Calculated properties

According to DFT (r2SCAN), ScGe2NbO8 in #119 has a hole mass (harmonic mean over directions) of 2.951 m_e.
According to PBEsol+D3(BJ), CsNaZnO2 in #15 has a hole mass (harmonic mean over directions) of 1.421 m_e.